Computed values

r2SCAN, averaged at 300 K predicts that NaMnBi (space group #129) has a mean hole mass of 0.49 mₑ. r2SCAN, averaged at 300 K gives BeGeN2 (space group #26) a mean hole mass of 1.18 mₑ.